Simulation summary

an adlayer of CO on Al-terminated θ-CuAl2(001) (1.46 nm² cell) was studied in rev-vdW-DF2 (remark: not checked against measurements; the surface itself rearranges), where its mean adsorption energy (per adsorbate, negative for favorable adsorption) at a surface density of 5.5 nm⁻² equals -1.00 eV and its mean adsorption energy (per adsorbate, negative for favorable adsorption) at a surface density of 17.1 nm⁻² equals -0.63 eV.
Within r2SCAN on r2SCAN+rVV10 geometries, the reaction Si-O + H2O → Si-OH + H-O of one molecule with one Si-O bond in amorphous SiO2 (at one 1.63 Å bond picked as typical, with the attacked Si bonded to 4 O, and the leaving O to 2 Si at an angle of 126° to the bond) (remark: barely checked against measurements; a learned potential made the glass; probably about 0.2 eV too low, to judge by coupled cluster on molecules) is found to have a transition state energy E_TS (referenced to the free gas and pristine glass) of 1.52 eV and an E_TS − E(lowest state of the molecule beside the bond) of 1.81 eV.